KTaO₃ in Pm3̄m
functional: r2SCAN
remark: doubtful
reciprocal of the direction-averaged inverse hole effective mass: 1.469 mₑ

NiO in I4̄m2
functional: PBEsol
remark: not the ground state; doubtful: it relaxed to a cell whose proportions differ from the given one's by over 8%
net magnetization: 0.00 μ_B/atom

NiSi2 in Fm-3m
functional: PBE
remark: without LO-TO splitting
ω_max(Γ): 313 cm^-1

TiNbAlC in P6̄m2, (0001)-plane biaxial strain: -1%
functional: optB88-vdW
V/N: 14.1 Å^3/atom

ScGe2SbTe5 in P3m1
functional: LDA
remark: doubtful: it includes the strain energy of another functional's geometry
heat of formation: -0.37 eV/atom

TiGe in P4/nmm
functional: vdW-DF2
remark: doubtful: it includes the strain energy of another functional's geometry
heat of formation: -0.10 eV/atom

trigonal Se in P3221, -1.2% biaxial strain in the (10-10) plane
functional: vdW-DF-cx
theoretical energy band gap: 0.43 eV
expt.: unstrained Se (P3121): band gap 1.8 eV (0 K)

HfSiO₄ in F4̄3m
functional: PBE0@PBE
theoretical energy band gap: 7.14 eV
expt.: HfSiO4 (amorphous): band gap 6.0 eV